Computed values

Mg2CdHgSe4 (I-42m, no. 121)
functional: HSE06 hybrid DFT
heat of formation: -0.97 eV per atom

β-molybdenum monoboride (Cmcm, no. 63), -1.6% axial strain in the [010] direction
functional: HSE06 hybrid DFT
strain energy per atom: 4.074 meV atom⁻¹
stress along the uniaxial loading direction (positive for tension): -7.919 GPa